r2SCAN meta-GGA predicts that an In atom (bonded to 4 O and 1 H; to 6 O without the defect; 2.03 Å from the defect) at an O vacancy holding one H (charge -1; as H on metal; the missing O was bonded to 2 In and 1 Zn; nearest metals Zn at 1.4 Å, Ga at 1.5 Å, In at 2.4 Å, Zn at 2.9 Å and Zn at 3.5 Å) in a-InGaZnO4 (cooling rate 3 K/ps) (remark: such values missed their lab check, which had only other elements; a learned potential made the glass; metals trap two of the electrons, and in HSE06 such forms are almost never as stable as charge +1) has a C_Q (e²qQ/h) of ¹¹⁵In of -150 MHz and an EFG asymmetry parameter η of 0.66.